First-principles data

compound	system	method	remark	average energy of the second-lowest Ta d state in the conduction band above the valence-band edge [eV]	lower edge of the second-lowest Ta d resonance in the conduction band relative to the valence band maximum [eV]	second-lowest Ta d CB-level top, E − E_VBM [eV]	filling fraction of the second-lowest-lying Ta d state in the conduction band [%]	fraction of the second-lowest Ta d conduction-band state localized on Ta [%]
Ta-doped Zn2SnO4 (P4122), 25% Ta_Sn, 3.1×10²¹ cm⁻³	periodic charge-neutral doping, pristine r2SCAN lattice constants, SOC not included	LAK on r2SCAN geometries	not checked against measurements	4.72	4.26	5.10	0.0	67